First-principles data

When the point defect V_O⁰ in orthorhombic Ti₃SnO₈ in Immm, no. 71 is calculated with r²SCAN, the M_tot(with vacancy) − M_tot(pristine) is 0.00 μ_B.

When a (001) slab of monoclinic Na₂Mn(SO₄)₂ in C2/c, no. 15 is calculated with r2SCAN+U, the surface energy is 0.4 J/m^2.

We ran r²SCAN on cubic ordered Ge₀.₁₂₅Si₀.₈₇₅ in P4̄3m, no. 215 and found that its E_form is 0.0 eV/atom.

When double perovskite Ba₂LuSbO₆ is calculated with r2SCAN+rVV10, the net magnetization is 0.0 μB per atom.